DFT results

- alpha-Ga2O3, Cr at the Ga position, Δμi = 0 for all elements, relative to the elemental phases: hybrid DFT (HSE06) (remark: a hybrid suits this metal reservoir poorly; not checked against measurements) formation energy for EF in the middle of the band gap -1.05 eV, favored charge state for the Fermi level at the gap center 0.00 e, E_f(q = +3, EF = E_VBM) -3.56 eV, E_f(q = +2, EF = E_VBM) -3.22 eV, E_f(q = +1, EF = E_VBM) -2.50 eV, E_f(q = 0, EF = E_VBM) -1.05 eV
- cubic AlAs, Ca at the Al position, Δμi = 0 for all elements, relative to the elemental phases: r2SCAN with HSE06 band edges (remark: not checked against measurements) formation energy for EF in the middle of the band gap 0.56 eV, favored charge state for the Fermi level at the gap center -1 e
- rutile GeO2 (space group P42/mnm), Na on Ge's site, with the pure elements as reservoirs: hybrid DFT (HSE06) (remark: not checked against measurements) formation energy for EF in the middle of the band gap 6.32 eV, favored charge state for the Fermi level at the gap center -3 e, E_f(q = -1, EF = E_VBM) 9.44 eV, E_f(q = -2, EF = E_VBM) 10.62 eV, E_f(q = -3, EF = E_VBM) 12.03 eV
- MgO (space group Fm-3m, cubic), Fe in an interstitial position, Δμi = 0 for all elements, relative to the elemental phases: rev-vdW-DF2 with HSE06 band edges (remark: a lower state may be missing; not checked against measurements) formation energy for EF in the middle of the band gap 8.63 eV, favored charge state for the Fermi level at the gap center 2 e
- anatase TiO2, P in an interstitial position, Δμi = 0 for all elements, relative to the elemental phases: rev-vdW-DF2 with HSE06 band edges (remark: a lower state may be missing; an unsure finite-size correction; not checked against measurements) formation energy for EF in the middle of the band gap -5.39 eV, favored charge state for the Fermi level at the gap center 5 e
- wurtzite ZnO (space group P6_3mc, hexagonal), Ar in an interstitial position, Δμi = 0 for all elements, relative to the elemental phases: hybrid DFT (HSE06) (remark: a lower state may be missing; not checked against measurements) formation energy for EF in the middle of the band gap 5.66 eV, favored charge state for the Fermi level at the gap center 0.00 e, E_f(q = +1, EF = E_VBM) 5.02 eV, E_f(q = 0, EF = E_VBM) 5.66 eV
- zinc blende GeSi (space group F-43m, cubic), Ca at the Si position, Δμi = 0 for all elements, relative to the elemental phases: rev-vdW-DF2 with HSE06 band edges (remark: not converged with the cell's size; not checked against measurements) formation energy for EF in the middle of the band gap 1.73 eV, favored charge state for the Fermi level at the gap center -1 e
- HfSiO4 (space group I41/amd), Ga on Si's site, with the pure elements as reservoirs: hybrid DFT (HSE06) (remark: not checked against measurements) formation energy for EF in the middle of the band gap 3.73 eV, favored charge state for the Fermi level at the gap center -1 e, E_f(q = -1, EF = E_VBM) 7.33 eV
- In3AlAs4 (space group P-43m), La on In's site, an ordered alloy, with the pure elements as reservoirs: rev-vdW-DF2 with HSE06 band edges (remark: not checked against measurements) formation energy for EF in the middle of the band gap -0.52 eV, favored charge state for the Fermi level at the gap center 0.00 e
- 3C-SiC (space group F-43m, cubic), Hf at the Si position, Δμi = 0 for all elements, relative to the elemental phases: r2SCAN with HSE06 band edges (remark: not checked against measurements) formation energy for EF in the middle of the band gap 1.76 eV, favored charge state for the Fermi level at the gap center 0.00 e
- zinc blende InAs, Si at the As position, Δμi = 0 for all elements, relative to the elemental phases: hybrid DFT (HSE06) (remark: not checked against measurements) formation energy for EF in the middle of the band gap 1.86 eV, favored charge state for the Fermi level at the gap center -1 e, E_f(q = 0, EF = E_VBM) 1.89 eV, E_f(q = -1, EF = E_VBM) 2.08 eV
- In4AsP3 (space group P-43m, cubic), C at the P position, chemically ordered alloy, elemental reservoirs (Δμi = 0 for all species): rev-vdW-DF2 with HSE06 band edges (remark: not checked against measurements) formation energy for EF in the middle of the band gap 2.81 eV, favored charge state for the Fermi level at the gap center -1 e
- B-Nb2O5 (space group C2/c), Ca on Nb's site, with the pure elements as reservoirs: r2SCAN with HSE06 band edges (remark: not checked against measurements) formation energy for EF in the middle of the band gap 4.35 eV, favored charge state for the Fermi level at the gap center -3 e
- wurtzite BeO (space group P63mc), P on Be's site, with the pure elements as reservoirs: r2SCAN with HSE06 band edges (remark: not checked against measurements) formation energy for EF in the middle of the band gap 9.36 eV, favored charge state for the Fermi level at the gap center 1 e
- 2H-WSe2, As at the Se position, Δμi = 0 for all elements, relative to the elemental phases: rev-vdW-DF2 with HSE06 band edges (remark: not checked against measurements) formation energy for EF in the middle of the band gap 1.02 eV, favored charge state for the Fermi level at the gap center -1 e
- zinc blende AlP, Ge at the Al position, Δμi = 0 for all elements, relative to the elemental phases: hybrid DFT (HSE06) (remark: a lower state may be missing; not checked against measurements) formation energy for EF in the middle of the band gap 1.33 eV, favored charge state for the Fermi level at the gap center 1 e, E_f(q = +1, EF = E_VBM) 0.19 eV
- HfZrO4 (space group P-1, triclinic), Sb at the Zr position, chemically ordered alloy, elemental reservoirs (Δμi = 0 for all species): hybrid DFT (HSE06) (remark: a hybrid suits this metal reservoir poorly; not checked against measurements) formation energy for EF in the middle of the band gap 7.40 eV, favored charge state for the Fermi level at the gap center 1 e, E_f(q = +1, EF = E_VBM) 4.68 eV, E_f(q = -1, EF = E_VBM) 11.07 eV
- diamond cubic Si, vanadium at a substitutional site, Δμi = 0 for all elements, relative to the elemental phases: hybrid DFT (HSE06) (remark: a hybrid suits this metal reservoir poorly; not checked against measurements) formation energy for EF in the middle of the band gap 2.09 eV, favored charge state for the Fermi level at the gap center -1 e, E_f(q = -1, EF = E_VBM) 2.66 eV
- Aurivillius-phase SrBi2Ta2O9 (space group Cmc2_1, orthorhombic), Ga at the Bi position, Δμi = 0 for all elements, relative to the elemental phases: rev-vdW-DF2 with HSE06 band edges (remark: not checked against measurements) formation energy for EF in the middle of the band gap -0.11 eV, favored charge state for the Fermi level at the gap center 0.00 e
- β-Si3N4 (space group P6_3/m, hexagonal), P in an interstitial position, Δμi = 0 for all elements, relative to the elemental phases: r2SCAN with HSE06 band edges (remark: a lower state may be missing; not checked against measurements) formation energy for EF in the middle of the band gap 5.98 eV, favored charge state for the Fermi level at the gap center 0.00 e
- tetragonal PbTiO3 (space group P4mm), As on O's site, on the 1b site with 1 Ti neighbours at a mean 1.76 Å, with the pure elements as reservoirs: r2SCAN with HSE06 band edges (remark: not checked against measurements) formation energy for EF in the middle of the band gap 6.41 eV, favored charge state for the Fermi level at the gap center -1 e
- 2H-MoTe2, P at the Mo position, Δμi = 0 for all elements, relative to the elemental phases: rev-vdW-DF2 with HSE06 band edges (remark: not checked against measurements) formation energy for EF in the middle of the band gap 2.73 eV, favored charge state for the Fermi level at the gap center -1 e
- cuprite Cu2O, H in an interstitial position, Δμi = 0 for all elements, relative to the elemental phases: rev-vdW-DF2 with HSE06 band edges (remark: not checked against measurements) formation energy for EF in the middle of the band gap 1.06 eV, favored charge state for the Fermi level at the gap center 0.00 e
- fluorite CeO2, B at the Ce position, Δμi = 0 for all elements, relative to the elemental phases: rev-vdW-DF2 with HSE06 band edges (remark: not checked against measurements) formation energy for EF in the middle of the band gap 7.26 eV, favored charge state for the Fermi level at the gap center -1 e